Y2FeAl4Ge2 (I4/mmm), neutral Y-site vacancy (VY), 36-site supercell by PBEsol -> DOS within ~0.4 eV of EF 0.459 states/eV per atom
TaSn2S3TeSe2 (Cm) by r2SCAN+D3(BJ) -> volume per atom 25.3 A^3/atom
Ga4BP5(11-20) slab (R3m), film 5.6 angstroms in thickness by HSE06 -> calculated energy band gap 0.74 eV
Ir6Pt4NiPd (P-1) by SevenNet-l3i5 (machine-learned potential) -> arithmetic mean of the Voigt and Reuss shear moduli 87.15 GPa, polycrystalline Young's modulus (Hill) 238.3 GPa, frequency of the highest optical mode at Γ in the computed cell 206.5 cm-1, ΔE_mix vs. C2/m Ir3Pt2Ni and C2/m Ir3Pt2Pd -5.950 meV per atom, ν (Hill average) 0.367, polycrystalline P-wave velocity 4.594 km/s
In2AlP3 (Pm), Ge on the Al site (GeAl) (site 2 of 2), sublattice concentration 1/4 by HSE06 -> substitution energy E_sub 2.22 eV
B20 RuSi, Re on the Ru site (ReRu), sublattice concentration 1/16 by SevenNet-l3i5 (machine-learned potential) -> substitution energy E_sub 0.64 eV
TiTaW(11-20) slab (P3m1), film 11.3 angstroms in thickness by PBEsol -> surface energy γ 2.64 J m⁻²
Hg2Zn3S4Se(0 1 0) slab (Cm), film 7.9 angstroms in thickness by r2SCAN+D4 -> ionization potential (IP) 6.06 eV
La2AuGe (P21/m), neutral Ar interstitial (Ar_i), 32 atoms per supercell, pure elements as reference by HSE06 (remark: doubtful: it includes the strain energy of another functional's geometry) -> formation energy E_f 3.48 eV
MnAuO3 (P21/m) by HSE06 (remark: not the ground state) -> harmonic mean of the directional hole effective masses 2.421 m₀, maximum local spin moment 3.466 μB
Ti6InBi (Pm-3), neutral He interstitial (He_i), 32-site supercell by BEEF-vdW -> DOS within ~0.4 eV of EF 1.473 states/eV per atom
Mg2Al2S2Se3 (P-3m1) by rVV10 -> lowest optical phonon frequency at Γ (imaginary shown as negative) 38.49 cm-1